First-principles data

Formula & Symmetry & System & Method & Remark & Result \\
\hline
lanthanum ruthenium platinum phosphide (La$_{2}$RuPt$_{3}$P$_{4}$) & P$\bar{4}$m2 & Sc at the La position (Sc$_{La}$), sublattice concentration 1/8 & r2SCAN+SOC & - & average DOS within approximately ±0.4 eV of the Fermi level 0.431 states/eV per atom \\
vanadium aluminum selenide (V$_{4}$AlSe$_{8}$) & F$\bar{4}$3m & neutral Al interstitial (Al$_{i}$), 26-atom simulation cell & r2SCAN & doubtful: the cells may be in different spin or electronic states, so their differences needn't come from the stated change & average DOS within approximately ±0.4 eV of the Fermi level 0.328 states/eV per atom; spin polarization around the Fermi energy 26.48 %; net μ$_{spin}$ per cell 6.994 μ_B \\
HfPt3Se8 & P-3m1 & - & r2SCAN+D3(BJ) & - & average DOS within approximately ±0.4 eV of the Fermi level 0.142 states/eV per atom \\
calcium silver copper phosphide (Ca$_{2}$AgCu$_{3}$P$_{4}$) & P$\bar{4}$m2 & - & HSEsol & - & average DOS within approximately ±0.4 eV of the Fermi level 0.242 states/eV per atom \\
Mo-Ru-Ni compound Mo$_{2}$Ru$_{3}$Ni & P$\bar{6}$m2 & - & HSE06 & - & average DOS within approximately ±0.4 eV of the Fermi level 0.635 states/eV per atom; spin polarization around the Fermi energy -1.68 %; maximum local spin moment 0.966 μ_B \\
MgIn2Ga2 & P4/mbm & Hg substituting for In, 1 in 12 & r2SCAN+D3(BJ)-ATM+SOC & - & average DOS within approximately ±0.4 eV of the Fermi level 0.412 states/eV per atom \\
Heusler MnCo$_{2}$Si & Fm$\bar{3}$m & Re at the Co position (Re$_{Co}$), sublattice concentration 1/16 & PBEsol & - & average DOS within approximately ±0.4 eV of the Fermi level 0.418 states/eV per atom; net μ$_{spin}$ per cell 38 μ_B; maximum local spin moment 2.991 μ_B \\
lanthanum rhodium germanide (La$_{2}$Rh$_{3}$Ge) & P6$_{3}$/mmc & Sb at the Ge position (Sb$_{Ge}$), sublattice concentration 1/6 & HSE06 & - & average DOS within approximately ±0.4 eV of the Fermi level 0.519 states/eV per atom \\
Hf$_{5}$Ge$_{3}$N & P6$_{3}$/mcm & neutral vacant Ge site (Va$_{Ge}$), 36-atom simulation cell & HSE06 & - & average DOS within approximately ±0.4 eV of the Fermi level 0.356 states/eV per atom \\
tantalum tungsten molybdenum phosphide (TaWMo$_{4}$P$_{6}$) & P1 & neutral antisite P on the Mo sublattice (P$_{Mo}$) (site 3 of 4), 36-atom simulation cell & r2SCAN & - & average DOS within approximately ±0.4 eV of the Fermi level 0.413 states/eV per atom \\
Co-Ag-Cu-Al compound Co$_{2}$AgCu$_{2}$Al$_{5}$ & Cm & neutral Cu interstitial (Cu$_{i}$), 30-atom simulation cell & vdW-DF-cx & doubtful: the average over energy may be far from the value at the Fermi level itself, and can even change the other way & average DOS within approximately ±0.4 eV of the Fermi level 0.393 states/eV per atom \\
Ta$_{2}$Mo$_{6}$Se$_{15}$Cl & Cm & - & r2SCAN & - & average DOS within approximately ±0.4 eV of the Fermi level 0.363 states/eV per atom \\
Ta2IrB2 & P4/mbm & neutral Ir vacancy, 30-atom cell & PBEsol & - & average DOS within approximately ±0.4 eV of the Fermi level 0.455 states/eV per atom \\
Mg14MnBi & P-6m2 & - & PBEsol & - & average DOS within approximately ±0.4 eV of the Fermi level 0.489 states/eV per atom; spin polarization around the Fermi energy -21.47 %; maximum local spin moment 3.784 μ_B \\
Sc-Ru-Cu-Ga compound Sc$_{4}$RuCu$_{2}$Ga & R$\bar{3}$m & Ge at the Ga position (Ge$_{Ga}$), sublattice concentration 1/4 & optB88-vdW & - & average DOS within approximately ±0.4 eV of the Fermi level 0.622 states/eV per atom \\
Y-Ni-Cu compound Y$_{2}$Ni$_{2}$Cu$_{3}$ & C2/m & neutral antisite Cu on the Y sublattice (Cu$_{Y}$), 28-atom simulation cell & LDA & - & average DOS within approximately ±0.4 eV of the Fermi level 0.580 states/eV per atom \\